[r²SCAN+rVV10] Sc₇Ta₂N₁₁ (space group P4/mmm): modulus of rigidity (G) = 113 GPa, modulus of elasticity = 291 GPa
[GGA-PBEsol] Zr₂CuZn₂Al (space group C2/m): cell volume per atom = 16.0 A^3/atom
[r2SCAN meta-GGA] Nd₂CuInS₅ (space group Pnma): crystallographic density Dx = 5.53 g/cm³, formation energy with respect to competing phases = -9 meV per atom
[G0W0@r²SCAN] KZnP (space group P6₃/mmc), start: r²SCAN: smallest direct quasiparticle gap from G0W0 on top of r2SCAN = 1.90 eV, difference between the direct and fundamental band gaps (G0W0 from r2SCAN) = 0.00 eV
[r2SCAN meta-GGA] Ca₃Y₂GeS₄(40-1) (space group Cm): specific surface energy = 0.58 J m-2
[r2SCAN meta-GGA] KAsO₃ (space group P-1): magnetic moment = 0.00 μ_B/atom
[r2SCAN meta-GGA] Tl₆Ti₅Nb₇O₃₀ (space group Cm): formation enthalpy = -2.67 eV atom⁻¹
[r²SCAN+rVV10] Y₉RhTe₈ (space group R-3): crystallographic density Dx = 6.15 g/cm³, formation energy with respect to competing phases = 1 meV per atom, crystal binding energy relative to isolated atoms = 5.12 eV atom⁻¹, electronic density of states at the Fermi level N(EF) = 0.44 per eV per atom
[r2SCAN meta-GGA] CsBaRu₂Ir₂As₄ (space group P-4m2): E_surf for the lowest-energy termination of the most easily formed face = 0.33 J m-2
[r2SCAN meta-GGA] CaCu₃(02-21) (space group R-3m): specific surface energy = 1.04 J m-2
[r²SCAN+rVV10] Na₂Li₄Ti₃Cl₁₈ (space group R-3): crystallographic density Dx = 2.38 g/cm³, crystal binding energy relative to isolated atoms = 3.74 eV atom⁻¹
[the study of a defect (r²SCAN, along one configuration coordinate)] chalcopyrite CuAlS2 (space group I-42d), Ni on Cu's site: width of the acceptor-related luminescence band at room temperature = 0.25 eV, Huang–Rhys parameter S of the defect center = 4.5
[r²SCAN+rVV10] Pb₈Tb₁₈CoI₁₈ (space group P-3m1): formation enthalpy = -1.20 eV atom⁻¹
[derived from HSE06, and from the study of a defect (r²SCAN, against HSE06's band edges, with one trapped carrier's self-interaction removed)] Ba3Te2O9 (space group R-3c), K on Ba's site: ΔE between dopant acceptor level EA and nearest band edge = 1.09 eV
[r²SCANh] Mg₁₅Hf₁₆RuN₃₂ (space group P-4m2): magnetic moment = 0.00 μ_B/atom
[r²SCAN+U] Mg8Co3Mn3O16 (space group C2/m): formation enthalpy = -2.40 eV atom⁻¹
[r²SCAN+rVV10] KAgTe (space group P6₃/mmc): crystallographic density Dx = 4.95 g/cm³, formation energy with respect to competing phases = -32 meV per atom, crystal binding energy relative to isolated atoms = 2.94 eV atom⁻¹
[r²SCANh] Ag₄(SO₄)Te (space group P2₁3): magnetic moment = 0.00 μ_B/atom
[r2SCAN meta-GGA] NaYSiO₄ (space group Pnma): crystallographic density Dx = 3.70 g/cm³, formation energy with respect to competing phases = -32 meV per atom, crystal binding energy relative to isolated atoms = 6.24 eV atom⁻¹
[r²SCAN+rVV10] Mn₃Re₂O₁₀ (space group R-3m): crystallographic density Dx = 4.82 g/cm³, formation energy with respect to competing phases = 164 meV per atom, crystal binding energy relative to isolated atoms = 5.44 eV atom⁻¹
[r2SCAN meta-GGA] Na2Be5O6 (space group P-4m2): computed E_gap = 4.49 eV
[r2SCAN meta-GGA] Y₁₉Hf₂N₂₃ (space group P4/mmm): formation enthalpy = -1.85 eV atom⁻¹
[r2SCAN meta-GGA] Zr₅Cd₄SnB₈ (space group R3m): crystallographic density Dx = 7.19 g/cm³, crystal binding energy relative to isolated atoms = 5.49 eV atom⁻¹, electronic density of states at the Fermi level N(EF) = 0.186 per eV per atom
[r2SCAN meta-GGA] ScHfRu₂(110) (space group Fm-3m): specific surface energy = 2.38 J m-2
[GGA-PBEsol] KCa2Au4 (space group I4/mmm): modulus of rigidity (G) = 17 GPa, modulus of elasticity = 46 GPa
[r²SCAN+rVV10] CsMgAs (space group P4/nmm): crystallographic density Dx = 4.25 g/cm³, crystal binding energy relative to isolated atoms = 2.74 eV atom⁻¹
[r²SCAN+rVV10] Pb₂ThO₄ (space group I4/mmm): cell volume per atom = 17.6 A^3/atom
[r2SCAN meta-GGA] La₂WO₆ (space group P2₁2₁2₁): formation enthalpy = -3.27 eV atom⁻¹ [measured: La2WO6 (phase not stated): formation enthalpy -2807 kJ/mol]
[r²SCAN+D4] AgBiCuSbS₄ (space group Pmn2₁): magnetic moment = 0.00 μ_B/atom
[r2SCAN meta-GGA] CsCu₂PS₄ (space group Pmn2₁): formation enthalpy = -0.60 eV atom⁻¹
[a learned potential, on a structure that the potential relaxed and DFT didn't] GeTa₂Te₂ (space group R-3m): mean atomic volume of the structure optimised with a machine-learned potential and not with DFT = 23.11 A^3/atom, MLIP formation energy (MLIP-relaxed structure, no DFT relaxation) = -0.233 eV atom⁻¹, ΔE_MLIP vs. competing phases (MLIP-relaxed, not DFT-relaxed) = 232 meV per atom
[r2SCAN meta-GGA] W₂N₃ (space group Cm): cell volume per atom = 10.9 A^3/atom